{"compound": "BaSnS3", "space_group": "Pnma", "system": "(010) surface, 3.9 Å film", "method": "r²SCAN+D3(BJ)", "surface energy [J/m2]": 0.4}
{"compound": "SrGa2Al6", "space_group": "P4/mmm", "method": "WC", "density of states within about 0.4 eV of the Fermi level [states/eV per atom]": 0.418}
{"compound": "Zr7C3N4", "space_group": "C2/m", "system": "neutral interstitial N (N_i), 42-atom host supercell, chemical potentials taken from the elemental phases", "method": "OFR2", "remark": "doubtful: it includes the strain energy of another functional's geometry", "formation energy [eV]": 2.1}
{"compound": "gahnite (ZnAl2O4)", "system": "P on the Zn site (PZn), site fraction 1/8", "method": "HSE", "computed widest gap near the Fermi level [eV]": 2.533, "computed gap between filled and empty levels [eV]": 2.533, "net spin moment of the cell [μB]": 1, "largest spin moment on one atom [μB]": 0.245}
{"compound": "NaCaCrH6", "space_group": "F-43m", "system": "Mn substituting for Cr, 1 in 4", "method": "r²SCAN-L", "net spin moment of the cell [μB]": 11, "largest spin moment on one atom [μB]": 2.787}
{"compound": "La2Ni3Si2", "space_group": "C2/m", "method": "PET-OMat-S (machine-learned potential)", "bulk modulus [GPa]": 97}
{"compound": "CuSnSb (1 1 0)", "space_group": "F-43m", "system": "4.6 Å thin film", "method": "PET-MAD-S 1.6 (machine-learned potential)", "surface energy [J/m2]": 0.4}
{"compound": "Zr2TiGa2", "space_group": "C2/m", "system": "Hf substituting for Ti, 1 in 7", "method": "GGA-PBEsol", "density of states within about 0.4 eV of the Fermi level [states/eV per atom]": 0.941}